Simulation summary

When a free-standing (100) film of 3 cation layers cut from monoclinic (P21/c) ZrO2 (bare) is calculated with r2SCAN+rVV10 (remark: the same calculation in HSE06 missed its lab check; the k-mesh can miss a band edge), the bulk-referenced ionization potential on the side with the higher vacuum level is 7.93 eV and the bulk-referenced IP of the surface with the lower vacuum energy is 6.75 eV.

When a free-standing HfO2 slab (parent phase: polar orthorhombic Pca21, orientation: (100), cation layers: 6) (polar c direction, ε_∥ = -1.5% (biaxial), both faces bare) is calculated with HSE06 on r2SCAN+rVV10 geometries (remark: not checked against measurements; the k-mesh can miss a band edge), the average ionization potential of the two surfaces is 8.55 eV, the EA (average of both surfaces) is 3.05 eV and the calculated electronic band gap (counting any surface states) is 5.51 eV.

When a freestanding (-111)-oriented monoclinic Hf0.5Zr0.5O2 (P21/c) thin film with a thickness of 8 cation layers (clean slab, Hf planes alternating with Zr planes, in-plane lattice optimized, areas referred to the as-cut slab) is calculated with r2SCAN+rVV10 (remark: the same calculation in HSE06 missed its lab check; the k-mesh can miss a band edge), the bulk-referenced ionization potential on the side with the higher vacuum level is 7.24 eV and the bulk-referenced IP of the surface with the lower vacuum energy is 7.19 eV.

When a free-standing rutile (P42/mnm) TiO2(110) slab with 4 cation layers (2×1 cell, with 1 × (O replaced by 2 F) on each face per 38 Å² cell) is calculated with r2SCAN+rVV10 (remark: the same calculation in HSE06 missed its lab check; the k-mesh can miss a band edge), the ionization energy (IE) from the bulk VBM to the mean vacuum level of the two faces is 8.08 eV.